{"formula": "fluorinated β-Ga2O3(010) with 11.6×10¹⁴ F/cm²", "case": "ligand transfer F* + Hhfac → hfac* + HF, which hands hfac to a top Ga atom (originally bonded to 3 F and 2 O), 1.37 nm² cell", "xc": "r2SCAN+rVV10", "remark": "the surface is metastable, as it has a lower form", "zero-point energy correction to the activation barrier, relative to the adsorbed state [eV]": -0.08, "ZPE(TS) − ZPE(separated reactants) [eV]": -0.06, "ΔZPE of adsorption before reaction [eV]": 0.02, "zero-point contribution to the reaction energy with reactants and products both at infinite separation [eV]": -0.10}
{"formula": "(-111) surface of hydroxylated monoclinic HfO2, 2.3 bridging and 2.3 terminal OH/nm²", "case": "etch step *Hf + *OH + HF(g) → *Hf-F + H2O(g) (HF turning OH into H2O), 1.31 nm² cell", "xc": "r2SCAN+rVV10", "remark": "the saddle covers only a later part of the step", "ΔZPE from the path's initial state to the transition state [eV]": -0.01, "ZPE(TS) − ZPE(separated reactants) [eV]": 0.12}
{"formula": "clean Si(001)-2x1", "case": "reaction GeH4(g) → GeH3* + H* (dissociative adsorption; GeH3 goes to the Ge atom and H to the Si atom) at neighbouring atoms of two dimers in one row (bare Si and bare Ge), 2.36 nm² cell", "xc": "r2SCAN+rVV10", "ΔZPE‡ (transition state minus adsorbed state) [eV]": -0.06, "zero-point correction to E_TS, with the separated reactants as the zero of energy [eV]": -0.02, "zero-point correction to E_ads before reaction [eV]": 0.03}
{"formula": "(0001) face of alpha-quartz SiO2 bearing 9.7 geminal silanols per square nanometer", "case": "etch step (*O)Si(OH)3 + H2O(g) + NH3(g) → *OH + NH3(g) + Si(OH)4(g) (H2O breaking the last Si-O back bond, with NH3 as the proton's relay; once the site has reacted with 1 H2O), 1.44 nm² cell", "xc": "r2SCAN+rVV10", "ΔZPE‡ (relative to the adsorbed state) [eV]": -0.04, "ZPE correction to E_TS (referenced to the separated reactants) [eV]": 0.17, "ZPE correction to the coadsorption energy of both molecules before reaction [eV]": 0.20}
{"formula": "noncrystalline Ta2O5 surface with 4.7 OH per 100 Å²", "case": "etch step *Ta + *OH + HF(g) → *Ta-F + H2O(g) (HF turning OH into H2O), at a site with one Ta that starts bonded to O at 1.88, O at 1.93, O at 1.98, O at 2.01, O at 2.02 and O at 2.14 Å, 1.27 nm² cell", "xc": "r2SCAN+rVV10", "remark": "one patch of a glass that a learned potential made; the saddle covers only a later part of the step; the surface is metastable, as it has a lower form", "ΔZPE‡ (relative to the adsorbed state) [eV]": 0.00, "ZPE correction to E_TS (referenced to the separated reactants) [eV]": 0.07}
{"formula": "hydrogen-passivated (2×1) reconstruction of the germanium (001) surface, outside the reaction site", "case": "reaction Si2H6(g) → Si2H5* + H* (dissociative adsorption) at the two atoms of one dimer (bare Ge and bare Ge), 2.56 nm² cell", "xc": "r2SCAN+rVV10", "ΔZPE‡ (transition state minus adsorbed state) [eV]": -0.03, "zero-point correction to E_TS, with the separated reactants as the zero of energy [eV]": -0.01, "zero-point correction to E_ads before reaction [eV]": 0.02, "zero-point correction to ΔE_rxn, from the separated reactants to the product [eV]": 0.03}
{"formula": "fluorinated (10-10)-oriented wurtzite ZnO, fluorine areal density 11.9×10¹⁴ cm⁻²", "case": "ligand transfer F* + Hhfac → hfac* + HF, which hands hfac to a top Zn atom (originally bonded to 4 F and 1 O), 1.34 nm² cell", "xc": "r2SCAN+rVV10", "remark": "the saddle may be that of another motion; the surface is metastable, as it has a lower form", "zero-point energy correction to the activation barrier, relative to the adsorbed state [eV]": 0.00, "ZPE(TS) − ZPE(separated reactants) [eV]": 0.01}
{"formula": "otherwise clean Ge(001)-2×1", "case": "reaction GeH3* → GeH2* + H* (decomposition of an adsorbed fragment; the group's H moves to a surface Ge atom that is three or more bonds from its site, and its Ge atom bonds to a surface Ge atom that is two bonds from its site) at the two atoms of one dimer (Ge-GeH3 and Sn-H), 2.56 nm² cell", "xc": "r2SCAN+rVV10", "remark": "the saddle covers only part of the step", "ZPVE correction to the activation barrier [eV]": -0.09}
{"formula": "Si(110), with one H on each top Si atom", "case": "etch step (*Si)(*SiH)2SiCl + HCl(g) → (*SiH)2SiCl2 + *SiH (HCl breaking the Si-Si back bond), 1.25 nm² cell", "xc": "r2SCAN+rVV10", "ΔZPE‡ (relative to the adsorbed state) [eV]": -0.05, "ZPE correction to E_TS (referenced to the separated reactants) [eV]": -0.03, "ΔZPE for reactant adsorption [eV]": 0.02, "zero-point vibrational energy (ZPVE) contribution to the reaction energy from isolated reactants to product [eV]": 0.06}
{"formula": "clean rutile TiO2(110) surface", "case": "etch step SOCl2(g) → Cl (on 1 Ti) + SOCl (on 1 O and 1 Ti) (SOCl2 breaking its S-Cl bond), 1.15 nm² cell", "xc": "r2SCAN+rVV10", "remark": "sensitive to the slab's thickness", "zero-point energy correction to the activation barrier, relative to the adsorbed state [eV]": -0.01, "ZPE(TS) − ZPE(separated reactants) [eV]": 0.02, "ΔZPE of adsorption before reaction [eV]": 0.03, "change in zero-point energy from the separated reactants to the product [eV]": 0.06}
{"formula": "hydroxylated α-Al2O3(0001), with 15.3 bridging OH per nm²", "case": "reaction O-AlMe2* + O3 → O-AlMe(CH2-OOOH)* (oxidant's insertion; following O-H* + AlMe3 → O-AlMe2* + CH4; the grafted Al is bonded to one O and one OH of the surface), 1.37 nm² cell", "xc": "r2SCAN+rVV10", "remark": "an electron probably moves on adsorption; its electronic state is in doubt; the surface has already gained unpaired spins", "ΔZPE‡ (transition state minus adsorbed state) [eV]": -0.13, "zero-point correction to E_ads before reaction [eV]": 0.00}
{"formula": "4H-SiC(11-20) with H on all other sites", "case": "reaction CH3* + H* → CH4(g) (recombinative desorption) at two bonded surface atoms (Si-CH3 and C-H), 1.07 nm² cell", "xc": "r2SCAN+rVV10", "ZPVE correction to the activation barrier [eV]": -0.15, "zero-point correction to ΔE_rxn, to the separated products [eV]": -0.11}